DFT results

Crystal & Symmetry & System & Functional & Remark & Result \\
\hline
TaNb2Mo3 & Cmmm & - & PET-OMat-S (machine-learned potential) & without LO-TO splitting & maximum zone-center phonon frequency (no LO-TO splitting) 228 cm-1 \\
Ba2GaTaO6 & Fm-3m & - & r2SCAN & - & G_VRH 94.06 GPa; Hill-averaged Young's modulus 238.9 GPa; C11 259.9 GPa; C12 129.6 GPa; C44 120.3 GPa \\
Pd5Pt & P4/mmm & - & MACE-MPA-0 (machine-learned potential) & - & V/N 15.5 Å3/atom \\
Sr2RuTlO6 & Fm-3m & - & HSE12s & not the ground state & net magnetic moment μ 0.30 μ_B/atom \\
Pb2MgSnTe4 & P2/m & - & HLE17 & doubtful & electron effective mass m* 0.26 m₀ \\
ScZr3N4 & Cmmm & - & PBEsol & - & theoretical bandgap energy 0.00 eV \\
BaSbSi & P-6m2 & - & AM05 & - & V/N 30.7 Å3/atom \\
BeZnSe2 & P-4m2 & +2% uniaxial strain along [001], other dimensions held & B1WC & - & theoretical direct gap E_g,dir 3.222 eV \\
VIrSn & F-43m & - & r2SCAN & - & orientationally averaged effective hole mass (harmonic average) 0.887 m₀ \\
Ti3Cd2 & R-3m & - & PBEsol+DMFT & - & theoretical bandgap energy 0.00 eV \\
SnPbSi4C2Ge4 & Cm & - & SevenNet-0 (machine-learned potential) & - & E_form 0.35 eV atom⁻¹ \\
Y2Sc4In2PN & I4/mmm & - & HSE06 & doubtful: the cell and its end members may not have kept one structure & ΔE_mix vs. P4/mmm YSc2InN and P4/mmm YSc2InP -6.703 meV/atom \\
MoCoNi2Al2 & I4/mmm & - & PBEsol & - & density 7.561 g/cm^3; mean nearest-neighbour distance 2.480 Å; lattice parameter along the a axis 3.832 Å; c-axis lattice parameter 19.52 Å; avg. distance from Ni to its 13 NNs 2.614 Å; avg. distance from Co to its 13 NNs 2.634 Å \\
BaCa3O4 & Pm-3m & - & HSE06 & - & theoretical bandgap energy 3.73 eV \\
α-arsenic tritelluride & - & +2% biaxial strain in the (001) plane & LDA & - & lowest q = 0 optical phonon frequency ν_opt (minus sign if imaginary) 47.21 cm-1 \\
TiSn3S5Se3 & P3m1 & - & r2SCAN+rVV10 & - & orientationally averaged effective hole mass (harmonic average) 0.256 m₀; G_VRH 21.89 GPa; Hill-averaged Young's modulus 54.40 GPa; C11 129.2 GPa; C12 33.59 GPa \\